DFT results

Crystal, Space group, System, Functional, Remark, γ_surf [J/m^2], experimental value
O₉Sr₂V₃(111̄), Cc, -, r2SCAN, perhaps lowered by a distortion, 0.76, -
GaAlSe3, Cc, (13-3) surface, r2SCAN, -, 0.50, -
LaPt₄Zn₆(101̄1), P6̄m2, -, r2SCAN, -, 1.25, -
HgMoO₄(111), C2/c, -, r2SCAN, -, 0.31, -
FeNi₄Zn₃(103), P4/mmm, -, r2SCAN, -, 1.88, -
AlGd₃O₃₆Ta₁₂(010), Cm, -, r2SCAN, -, 0.90, -
hexagonal Rb3Bi, P63/mmc, (10-10) surface, r2SCAN+rVV10, may be polar, 0.36, -
W15InB16, C2, (51-1) surface, r2SCAN, -, 2.08, -
Rh₃TiZn₂(001), Cmmm, -, r2SCAN+rVV10, -, 2.36, -
Al₄Co₃(011̄2), R3̄m, -, r2SCAN, -, 2.07, -
Hf3TiN4, R-3m, (01-15) surface, r2SCAN, -, 1.89, -
Ag7Cd, Fm-3m, (331) surface, r2SCAN, -, 1.02, -
AgInTe₃Zn(201), C222₁, -, r2SCAN+rVV10, -, 0.46, -
C₄F₁₂P₂(101), P2₁/c, -, r2SCAN+rVV10, -, 0.11, -
F₈O₄₀Ti₇Tl₈W₈Zr(111̄), Cm, -, r2SCAN, may be polar, 1.02, -
orthorhombic-I ZrO2, Pbca, (121) surface, r2SCAN, -, 1.26, ZrO2 (phase not stated): mean surface energy 0.6 J/m²
AlCoMn₂(210), F4̄3m, -, r2SCAN, -, 2.27, -
Al₃Hf₂Ni(101̄1), R3̄m, non-spin-polarized, r2SCAN, -, 1.97, -
SbScTe₃(001), Pnma, -, r2SCAN+rVV10, -, 0.18, -
SnIrSe, Pbca, (001) surface, r2SCAN, -, 1.06, -
Bi₃LaTi(110), Pbcm, -, r2SCAN+rVV10, -, 0.82, -
PbZn16Si7O40, Cm, (11-1) surface, r2SCAN, may be polar, 0.85, -
Co₂Fe₅(213̄7), R3̄m, -, r2SCAN, -, 2.86, -
Tl2Ag2GeTe4, Ibam, (100) surface, r2SCAN+rVV10, -, 0.36, -
Mg8Sn, Cmcm, (331) surface, r2SCAN, -, 0.63, -
Pt₅ScSi(111), P4/mmm, -, r2SCAN, -, 2.07, -
ordered Mg₀.₈Cd₀.₂Te(121), I4̄, -, r2SCAN+rVV10, -, 0.59, -
BaCF₂O₃Zn(101̄2), P6₃/m, -, r2SCAN, -, 0.59, -
Au₃₁CuS₁₆(0001), R3̄m, -, r2SCAN, -, 0.56, -
Au₄K₃(021), Cmcm, -, r2SCAN, -, 0.32, -
Cs₂F₆Hf(101̄0), P3̄m1, -, r2SCAN+rVV10, -, 0.29, -
Rh₄Sc₃Zn(101̄1), R3̄m, -, r2SCAN, -, 2.01, -